compound & space group & method & remark & result & experiment \\
\hline
Tb/GaAs (100) interface & - & r2SCAN with HSE06 band edges & this method failed a lab check: a barrier's change between two contacts on one III–V crystal; this method failed a lab check: a barrier's change between two nitrides or other such compounds on Si or Ge; 4f levels left out & φ$_{Bn}$ 0.0899 eV; φ$_{Bp}$ 1.14 eV & Tb on GaAs: Schottky barrier for electrons 0.75 eV (film, 1e+16 carriers per cm³, MOCVD-grown GaAs, metal deposited in UHV, I-V) \\
monoclinic Ga$_{4}$GeO$_{8}$ (001)/hexagonal MoTe$_{2}$ (0001) interface & - & r2SCAN+rVV10 & - & interface separation energy 0.376 J/m²; shortest distance across the interface 3.02 Å; interface dipole Δ 0.498 eV & - \\
Ca3WO6 & P21/c & DFT (r2SCAN) & - & density 5.18 g/cm3; decomposition energy ΔE$_{d}$ (compound minus competing phases) 8 meV/atom; cohesive energy of the solid 6.19 eV/atom & - \\
Ag$_{3}$O & P$\bar{3}$1m & DFT (r2SCAN) & - & density 9.25 g/cm3; decomposition energy ΔE$_{d}$ (compound minus competing phases) -17 meV/atom; cohesive energy of the solid 2.99 eV/atom; density of states at the Fermi level 0.14 per eV per atom & - \\
tetragonal PaAs$_{2}$ (001)/rock-salt PaAs (100) interface, fit 2 & - & r2SCAN+rVV10 & - & interface separation energy 1.31 J/m²; shortest distance across the interface 2.83 Å; contact potential difference V$_{CPD}$ 1.38 eV & - \\
F-43m GaAs(111)B on R-3m RbYS2(0001) & - & r2SCAN+rVV10 & - & interface separation energy 0.600 J/m²; shortest distance across the interface 2.25 Å; interface dipole Δ 4.79 eV & - \\
rhombohedral GeTe (11$\bar{2}$0)/cubic PbSe (100) heterostructure, fit 3 & - & r2SCAN+rVV10 with HSE06 band edges & - & E$_{v}$(GeTe) - E$_{v}$(PbSe) 0.310 eV; E$_{c}$(GeTe) - E$_{c}$(PbSe) 0.705 eV & - \\
hexagonal InGaO$_{3}$ (11$\bar{2}$0)/sulvanite-type Cu$_{3}$TaTe$_{4}$ (100) interface & - & r2SCAN+rVV10 & - & interface separation energy 0.810 J/m²; shortest distance across the interface 2.02 Å; interface dipole Δ 0.496 eV & - \\
cubic NdSe (100)/zinc-blende AlSb (110) interface & - & r2SCAN+rVV10 & this method failed a lab check: work of separation & interface separation energy 1.02 J/m² & - \\
tetragonal Rb$_{2}$HgO$_{2}$ (001)/cubic GeTe (100) heterostructure & - & r2SCAN+rVV10 with HSE06 band edges & - & E$_{v}$(Rb$_{2}$HgO$_{2}$) - E$_{v}$(GeTe) -0.527 eV; E$_{c}$(Rb$_{2}$HgO$_{2}$) - E$_{c}$(GeTe) 2.58 eV & - \\
cubic AlAs (110)/cubic GaAs (110) heterostructure & - & r2SCAN+rVV10 with HSE06 band edges & - & E$_{v}$(AlAs) - E$_{v}$(GaAs) -0.644 eV; E$_{c}$(AlAs) - E$_{c}$(GaAs) 0.0298 eV & the interface of AlAs with GaAs: valence band offset 0.45 eV (in size, p-p heterojunction, charge transfer, 2D hole gas density); the interface of GaAs with AlAs: conduction band offset 0.29 eV (AlAs's edge is the higher, 300 K) \\
R-3m KDyS2(10-14) on F-43m GaAs(110) & - & r2SCAN+rVV10 with HSE06 band edges & 4f levels left out & E$_{v}$(KDyS$_{2}$) - E$_{v}$(GaAs) -1.50 eV; E$_{c}$(KDyS$_{2}$) - E$_{c}$(GaAs) 0.359 eV & - \\